We ran DFT-r2SCAN on KCuZrSe3 (No. 63) and found that its total magnetic moment per atom is 0.00 μB per atom.
We ran DFT-HSE06 on Na3LiGa4Si8O24 (P2) and found that its total magnetic moment per atom is 0.00 μB per atom.
We ran revTPSS on Y12Cu5In (No. 71) and found that its total magnetic moment per atom is 0.00 μB per atom.
When MgAgSb (No. 216) is calculated with DFT-r2SCAN, the total magnetic moment per atom is 0.00 μB per atom.
When wurtzite-stannite Ag2HgSnS4 is calculated with r2SCAN+rVV10, the total magnetic moment per atom is 0.00 μB per atom.
We ran r2SCAN+rVV10 on NdCdAsO (P4/nmm) (remark: 4f moments left out) and found that its total magnetic moment per atom is 0.00 μB per atom.
When Gd2Au3In5 (No. 36) is calculated with DFT-r2SCAN (remark: the magnetic order is undecided), the total magnetic moment per atom is 0.01 μB per atom.
When Ag2CdSiSe3S (No. 31) is calculated with DFT-r2SCAN, the total magnetic moment per atom is 0.00 μB per atom.
When ScAlGe (Cmcm) is calculated with DFT-r2SCAN, the total magnetic moment per atom is 0.00 μB per atom.
We ran DFT-HSE06 on HfV2O6 (No. 136) and found that its total magnetic moment per atom is 0.22 μB per atom.
We ran DFT-HSE06 on YWB4 (No. 55) and found that its total magnetic moment per atom is 0.00 μB per atom.
When BaGa3Sn (I4mm) is calculated with r2SCAN+rVV10, the total magnetic moment per atom is 0.00 μB per atom.
When ZnSn2Sb3 (No. 115) is calculated with r2SCAN+rVV10, the total magnetic moment per atom is 0.00 μB per atom.
We ran DFT-r2SCAN on Mn4Fe3Al (R-3m) and found that its total magnetic moment per atom is 1.59 μB per atom.
When BaPdGa (No. 198) is calculated with DFT-r2SCAN, the total magnetic moment per atom is 0.00 μB per atom.
When Mg2Ru3O8 (No. 12) is calculated with r2SCAN+U (remark: the magnetic order is undecided), the total magnetic moment per atom is 0.15 μB per atom.
We ran DFT-r2SCAN on Ca2LuRuO6 (No. 14) and found that its total magnetic moment per atom is 0.00 μB per atom.
We ran DFT-r2SCAN on ordered W0.5Mo0.5 (No. 65) and found that its total magnetic moment per atom is 0.00 μB per atom.
When CdAlON (No. 29) is calculated with DFT-HSE06, the total magnetic moment per atom is 0.00 μB per atom.
We ran DFT-r2SCAN on CaPdP2O7 (No. 74) and found that its total magnetic moment per atom is 0.00 μB per atom.
When baddeleyite-type NbON (P21/c) is calculated with rev-vdW-DF2, the total magnetic moment per atom is 0.00 μB per atom.
We ran DFT-r2SCAN on SrAcCrO4 (No. 107) and found that its total magnetic moment per atom is 0.00 μB per atom.
When AgZnInSe3 (No. 8) is calculated with DFT-r2SCAN, the total magnetic moment per atom is 0.00 μB per atom.
We ran DFT-r2SCAN on PuFeAl (No. 12) and found that its total magnetic moment per atom is 1.15 μB per atom.